anatase TiO2 with 1 Bi for Ti and 1 interstitial H in 16 formula units, lowest arrangement found, stress-free, space group Pm; r2SCAN+rVV10 (remark: not checked against measurements); shortest lattice parameter 3.778 Å; length of the intermediate cell axis 3.802 Å; max(a, b, c) 9.887 Å; V/f.u. 35.50 Å3; Δr_max from ideal atomic positions 0.61 Å